Computed values

compound & symmetry & method & remark & result \\
\hline
Ta$_{2}$Hf$_{5}$ & C2/m & SevenNet-0 (machine-learned potential) & without LO-TO splitting & highest Γ-point phonon frequency 104 cm^-1 \\
K$_{2}$CAs$_{2}$ & C2/m & HSE06 & - & calculated bandgap energy 1.98 eV \\